First-principles data

Within r²SCAN, Au1 Pd2 Pt1 (P4/mmm, #123) (at the lattice parameters of PtPd2Cu) is found to have an electronic density of states near the Fermi level (within about 0.2 eV) of 1.046 states/eV per atom, an average band velocity magnitude at EF of 3.800 10⁵ m/s, a ħω_p (directional average) of 7.451 eV, a bare in-plane plasma frequency ωp,ab of 7.521 eV, an unscreened plasma frequency along c of 7.310 eV and a directionally averaged resistivity–mean free path product of 5.722 10⁻¹⁶ Ω m². Within optB88-vdW, Se4 Ti1 Zr1 (P2/m, #10) (-1% axial strain in the [010] direction) is found to have an electronic density of states near the Fermi level (within about 0.2 eV) of 0.210 states/eV per atom. Within HISS, Ag2 In4 Y1 (P4/mmm, #123) (at the lattice parameters of ScAg2In4) is found to have an electronic density of states near the Fermi level (within about 0.2 eV) of 0.322 states/eV per atom. Within r²SCAN, hexagonal Pd2Si is found to have an electronic density of states near the Fermi level (within about 0.2 eV) of 0.201 states/eV per atom. Mg3Ti4Al (P4/mmm) was studied in mBEEF, where its electronic density of states near the Fermi level (within about 0.2 eV) equals 0.742 states/eV per atom. Ag1 Mn2 Ni3 (P4/mmm, #123) was studied in GGA-PBEsol, where its electronic density of states near the Fermi level (within about 0.2 eV) equals 0.603 states/eV per atom, its spin polarisation near the Fermi level equals 7.41 %, its polycrystalline shear modulus in the Voigt-Reuss-Hill approximation equals 58.45 GPa, its modulus of elasticity (Hill average) equals 157.4 GPa, its elastic stiffness coefficient c11 equals 203.4 GPa and its elastic stiffness coefficient c12 equals 173.5 GPa. Within WC, Mg4 Sc1 Sr1 (F-43m, #216) (+0.8% axial strain in the [110] direction) is found to have an electronic density of states near the Fermi level (within about 0.2 eV) of 0.862 states/eV per atom, an energy difference ΔE with respect to the unstrained lattice of 0.332 meV per atom and a uniaxial normal stress (compression negative) of 0.456 GPa. Within r²SCAN+SOC, orthorhombic Ti3Sn is found to have an electronic density of states near the Fermi level (within about 0.2 eV) of 0.886 states/eV per atom. Within GGA-PBEsol, Al1 Zr2 (I4/mmm, #139) is found to have an electronic density of states near the Fermi level (within about 0.2 eV) of 0.844 states/eV per atom, an average band velocity magnitude at EF of 3.740 10⁵ m/s, a ħω_p (directional average) of 4.667 eV, a bare in-plane plasma frequency ωp,ab of 5.019 eV, an unscreened plasma frequency along c of 3.868 eV and a directionally averaged resistivity–mean free path product of 10.69 10⁻¹⁶ Ω m². delafossite PdCoO2 (R-3m) (at 5 GPa) was studied in TM, where its electronic density of states near the Fermi level (within about 0.2 eV) equals 0.127 states/eV per atom. Ca1 Ir1 N1 (P42/mmc, #131) was studied in r²SCAN, where its electronic density of states near the Fermi level (within about 0.2 eV) equals 0.389 states/eV per atom. MgRuGa (I4mm) was studied in GGA-PBEsol, where its electronic density of states near the Fermi level (within about 0.2 eV) equals 0.503 states/eV per atom, its average band velocity magnitude at EF equals 4.031 10⁵ m/s, its polycrystalline shear modulus in the Voigt-Reuss-Hill approximation equals 61.88 GPa, its modulus of elasticity (Hill average) equals 152.5 GPa, its elastic stiffness coefficient c11 equals 194.7 GPa and its elastic stiffness coefficient c12 equals 93.59 GPa. Nb1 S1 (Cm, #8) was studied in HSE12s, where its electronic density of states near the Fermi level (within about 0.2 eV) equals 0.145 states/eV per atom. Co1 Mg1 (P4/mmm, #123) was studied in LDA, where its electronic density of states near the Fermi level (within about 0.2 eV) equals 1.548 states/eV per atom, its average band velocity magnitude at EF equals 2.381 10⁵ m/s, its spin polarisation near the Fermi level equals -75.79 % and its maximum local spin moment equals 1.065 μB. Within AM05, Nb1 Pt1 Ru2 (P4/mmm, #123) is found to have an electronic density of states near the Fermi level (within about 0.2 eV) of 0.816 states/eV per atom and an average band velocity magnitude at EF of 4.455 10⁵ m/s. Within mTASK, Ga2 Mg1 Ti1 (P4/mmm, #123) is found to have an electronic density of states near the Fermi level (within about 0.2 eV) of 0.319 states/eV per atom and an average band velocity magnitude at EF of 6.015 10⁵ m/s. Au1 N1 Nb3 (Pm-3m, #221) was studied in r²SCAN+D3(BJ)-ATM+SOC, where its electronic density of states near the Fermi level (within about 0.2 eV) equals 0.820 states/eV per atom. Hf1 Ta2 (P-62m, #189) was studied in r²SCAN, where its electronic density of states near the Fermi level (within about 0.2 eV) equals 1.346 states/eV per atom. Al2 Cu1 Ti3 (P2/m, #10) was studied in GGA-PBEsol, where its electronic density of states near the Fermi level (within about 0.2 eV) equals 1.035 states/eV per atom, its polycrystalline shear modulus in the Voigt-Reuss-Hill approximation equals 59.17 GPa, its modulus of elasticity (Hill average) equals 153.4 GPa, its ħω_p (directional average) equals 3.911 eV, its directionally averaged resistivity–mean free path product equals 10.04 10⁻¹⁶ Ω m² and its VRH Poisson's ratio equals 0.297. Within HSE06, Au2CuAl (P4/mmm) (on the lattice of Pt2CuAl) is found to have an electronic density of states near the Fermi level (within about 0.2 eV) of 0.221 states/eV per atom and an average band velocity magnitude at EF of 13.12 10⁵ m/s. Ag4 Ga2 Sc1 Zr1 (P-6m2, #187) was studied in mBEEF, where its electronic density of states near the Fermi level (within about 0.2 eV) equals 0.276 states/eV per atom. Ir3 Ru1 (Cmmm, #65) was studied in WC, where its electronic density of states near the Fermi level (within about 0.2 eV) equals 0.902 states/eV per atom and its average band velocity magnitude at EF equals 6.508 10⁵ m/s. Li3BiSe4 (Cmmm) was studied in GGA-PBEsol, where its electronic density of states near the Fermi level (within about 0.2 eV) equals 0.239 states/eV per atom, its polycrystalline shear modulus in the Voigt-Reuss-Hill approximation equals 21.17 GPa, its modulus of elasticity (Hill average) equals 55.34 GPa, its VRH Poisson's ratio equals 0.307, its longitudinal wave velocity of the polycrystalline aggregate equals 3.697 km/s and its transverse wave speed cT in a polycrystalline solid equals 1.951 km/s. Ag1 Ca2 Pt3 (R-3m, #166) (at the lattice parameters of Ca2Pt3Cu) was studied in HSE06, where its electronic density of states near the Fermi level (within about 0.2 eV) equals 0.421 states/eV per atom.